{"compound": "fluorinated bixbyite In2O3(111) with 3.4 bridging F per nm²", "system": "recoil ejection of O from the surface, O recoil perpendicular to and away from the surface, site 1.83 Å below the outermost atom, 4 O–In surface bonds, cell area 1.78 nm², 0 K", "method": "RPBE on r²SCAN geometries", "remark": "not checked against measurements", "neutral O removal energy at frozen geometry [eV]": 5.69}
{"compound": "H-terminated Si(110) (one H per surface Si) after addition of 2.4 HCl per nm²", "system": "recoil ejection of H from the surface, PKA: outermost H with 1 H–Si bond to the surface, direction: outward normal, cell: 1.25 nm², temperature: 0 K", "method": "PBEsol on r²SCAN geometries", "remark": "the same calculation in r2SCAN missed its lab check on differences between elements' cohesive energies", "neutral H removal energy at frozen geometry [eV]": 3.72}
{"compound": "aminated monoclinic HfO2(001), with 3.8 bridging NH2 and 3.8 bridging OH per nm², then modified (added HCl: 0.9 per nm²)", "system": "recoil ejection of Cl from the surface, chlorine at a depth of 0.25 Å from the slab's highest atom, attached through 1 Cl–Hf bond, recoiling perpendicularly outward, 0 K, 1.06 nm² cell", "method": "r²SCAN", "remark": "not checked against measurements", "neutral Cl removal energy at frozen geometry [eV]": 5.56}
{"compound": "initially bare Al(111), then modified (added O: 4.8 per nm²)", "system": "recoil ejection of Al from the surface, kick along the outward normal to the Al atom, which has 8 Al-Al and 2 Al-O bonds to the surface and lies 0.70 Å below the highest atom, 0.83 nm² cell at 0 K", "method": "r²SCAN", "remark": "this method missed its lab check on differences between elements' cohesive energies", "neutral Al removal energy at frozen geometry [eV]": 6.22}
{"compound": "initially bare wurtzite ZnO(10-10), then modified (O replaced by 2 Cl: 0.7 per nm²)", "system": "recoil ejection of ZnCl from the surface, kick along the outward normal to the group ZnCl as a whole with ligands that it shared with its neighbours, which has 2 Zn-O, 1 Zn-Cl and 1 Cl-Zn bonds to the surface and whose Zn lies 1.71 Å below the highest atom, 1.34 nm² cell at 0 K", "method": "HSE06 on r²SCAN geometries", "remark": "not checked against measurements", "energy to remove a neutral ZnCl fragment to infinity without any relaxation [eV]": 6.18}
{"compound": "O-substituted TiN(100) (2.8 O per nm² on N sites), initially bare", "system": "recoil ejection of Ti from the surface, outward normal recoil of Ti (3 Ti-N, 2 Ti-O surface bonds, depth 0.22 Å below the top atom), cell area 0.71 nm², 0 K", "method": "r²SCAN", "remark": "not checked against measurements; the free atom's calculated spin isn't the real one's", "neutral Ti removal energy at frozen geometry [eV]": 8.21}
{"compound": "hydroxylated α-Al2O3(0001), with 15.3 bridging OH per nm², then modified (added HF: 0.7 per nm²)", "system": "recoil ejection of F from the surface, F recoil perpendicular to and away from the surface, site 3.22 Å below the outermost atom, 2 F–Al surface bonds, cell area 1.37 nm², 0 K", "method": "RPBE on r²SCAN geometries", "remark": "not checked against measurements", "neutral F removal energy at frozen geometry [eV]": 7.03}
{"compound": "initially bare Ge(100), with buckled dimers (p(2×2)), then modified (added HBr: 0.8 per nm²)", "system": "recoil ejection of Br from the surface, kick along the outward normal to the Br atom, which has 1 Br-Ge bond to the surface and is outermost, 1.28 nm² cell at 0 K", "method": "PBEsol on r²SCAN geometries", "remark": "the same calculation in r2SCAN missed its lab check on differences between elements' cohesive energies", "neutral Br removal energy at frozen geometry [eV]": 3.47}
{"compound": "α-cristobalite SiO2(101) with 4.9 Si-CH3 per nm²", "system": "recoil ejection of Si(CH3) from the surface, kick along the outward normal to the group Si(CH3) as a whole, which has 3 Si-O bonds to the surface and whose Si lies 2.42 Å below the highest atom, 1.63 nm² cell at 0 K", "method": "HSE06 on r²SCAN geometries", "remark": "not checked against measurements", "energy to remove a neutral Si(CH3) fragment to infinity without any relaxation [eV]": 16.14}
{"compound": "(110) surface of molybdenum, initially bare, with 7.2 hydrogen atoms added per square nanometer", "system": "recoil ejection of MoH from the surface, collective kick of the MoH unit (shared ligands in) along the surface normal, outward, 10 Mo–Mo, 1 Mo–H and 2 H–Mo bonds to the surface, Mo at −1.11 Å relative to the highest atom, 0.84 nm² cell, 0 K", "method": "PBEsol on r²SCAN geometries", "remark": "the same calculation in r2SCAN missed its lab check on differences between elements' cohesive energies", "energy to remove a neutral MoH fragment to infinity without any relaxation [eV]": 10.29}
{"compound": "Si0.5Ge0.5(100)-(2×1), with one H on each dimer atom", "system": "recoil ejection of H from the surface, kick along the outward normal to the H atom, which has 1 H-Si bond to the surface and lies 0.08 Å below the highest atom, 1.22 nm² cell at 0 K", "method": "HSE06 on r²SCAN geometries", "remark": "not checked against measurements", "neutral H removal energy at frozen geometry [eV]": 3.50}
{"compound": "uncovered Ni(110) substrate", "system": "recoil ejection of Ni from the surface, out-of-plane outward kick to the highest-lying Ni, surface bonds 7 Ni-Ni, 0.68 nm² cell, T 0 K", "method": "PBEsol on r²SCAN geometries", "remark": "the same calculation in r2SCAN missed its lab check on differences between elements' cohesive energies", "neutral Ni removal energy at frozen geometry [eV]": 6.00}